## S1 Te1 W1 (Pmma), nanosheet, thickness 1 layer
HSE06+D3 results
calculated minimum vertical band gap: 1.826 eV